DFT results

## NiPt(CN)$_{6}$ in Fm$\bar{3}$m
r2SCAN meta-GGA results
mean on-site interatomic force constant (IFC) for Ni: 187 N/m
mean on-site interatomic force constant (IFC) for Pt: 656 N/m
mean on-site interatomic force constant (IFC) for C: 802 N/m
mean on-site interatomic force constant (IFC) for N: 715 N/m

## Mg(OH)F in Pnma
r2SCAN meta-GGA results
mean on-site interatomic force constant (IFC) for Mg: 190 N/m
mean on-site interatomic force constant (IFC) for O: 417 N/m
mean on-site interatomic force constant (IFC) for H: 291 N/m
mean on-site interatomic force constant (IFC) for F: 107 N/m

## B2 LaIn
r2SCAN meta-GGA results
mean on-site interatomic force constant (IFC) for La: 72 N/m
mean on-site interatomic force constant (IFC) for In: 55 N/m

## NaTbSe$_{2}$ in R$\bar{3}$m
r2SCAN+rVV10 results
mean on-site interatomic force constant (IFC) for Na: 31 N/m
mean on-site interatomic force constant (IFC) for Tb: 125 N/m
mean on-site interatomic force constant (IFC) for Se: 93 N/m